Simulation summary

With DFT-r2SCAN, we obtain for the Σ11 (113)[1-10] symmetric tilt grain boundary in rock-salt MgO a shortest Mg-Mg distance of 2.61 Å, a shortest Mg-O distance of 1.98 Å and a shortest O-O distance of 2.68 Å.